First-principles data

r2SCAN meta-GGA run on Hf at the Σ3 (111)[1-10] symmetric tilt grain boundary in fcc Cu, one solute atom per 0.66 nm² (remark: this method missed its lab check) finished: impurity segregation energy from substitutional solution in bulk copper, energetically most favourable site (negative if bound) = 0.05 eV